Simulation summary

[PBEsol] Se3Te (space group Cmmm) (remark: doubtful): energy of mixing from Te and Se in the Cmmm structure = -8.657 meV/atom
[LDA] Cl18Pb2SiZn3, two-dimensional (2D) nanosheet: hole mass (harmonic mean over directions) = 2.518 m_e
[rev-vdW-DF2] NbSe4W, two-dimensional (2D) nanosheet: work function = 5.52 eV
[PBE] CuPt-ordered In0.5Ga0.5P (space group R3m), (11-20) surface plane, 8.0 Å thick film: ionization energy = 5.33 eV